First-principles data

Q: What does HSE06 give for a Mo-for-Mg substitution in tetragonal magnesium fluoride?
A: The shortest Mo–F separation, defect charge +3 is 1.83 Å, the displacement of Mo from the lattice site in charge state +3 is 0.00 Å, the shortest Mo–F separation, defect charge +2 is 1.93 Å, the displacement of Mo from the lattice site in charge state +2 is 0.01 Å, the shortest Mo–F separation, defect charge +1 is 2.03 Å and the displacement of Mo from the lattice site in charge state +1 is 0.01 Å.